Crystal & Space group & Case & Functional & Remark & Result \\
\hline
ScOsGe & P-62m & (11-20) surface, ending in 2 Sc over Os & r²SCAN & - & E$_{vac}$ − E$_{F}$ 3.71 eV \\
MgGeTeO$_{6}$ & P$\bar{3}$1c & Ge$_{\mathrm{Te}}$ & r2SCAN with HSE06 band edges & further charges may be stable & N$_{unpaired}$ (q = 0) 2; N$_{unpaired}$ (q = -1) 1; N$_{unpaired}$ (q = -2) 0.00 \\
CdGeAsP & Cc & Ni$_{\mathrm{Ge}}$, in the growth that favours it most & r2SCAN with HSE06 band edges & - & formation energy at the VBM for charge state 0 2.35 eV; formation energy at the VBM for charge state -1 2.44 eV; formation energy at the VBM for charge state -2 3.23 eV; formation energy at the VBM for charge state -3 4.68 eV \\
CuAlS2 & P-4m2 & S vacancy, in the growth that favours it most & r2SCAN with HSE06 band edges & - & defect formation enthalpy with the Fermi energy at midgap 2.22 eV \\
CaLaTi$_{2}$O$_{6}$ (010) & Pmn2$_{1}$ & outermost layer 2 O, subsurface La & r²SCAN & - & vertical relaxation of surface oxygen (negative towards the centre of the slab) -0.24 Å \\
HfI4 & C2/c & Hf vacancy, in the growth that favours it most & r2SCAN+rVV10 with HSE06 band edges & - & defect formation enthalpy with the Fermi energy at midgap 5.06 eV \\
Sr$_{2}$CuO$_{2}$Br$_{2}$ & I4/mmm & - & HSE & - & computed electronic band gap of a single layer 2.71 eV \\
LiCrSi$_{2}$O$_{6}$ (110) & P2$_{1}$/c & outermost layer 2 O, subsurface 2 Cr & r2SCAN+U & - & m$_{loc}$ of the uppermost Cr sites 2.30 Bohr magnetons \\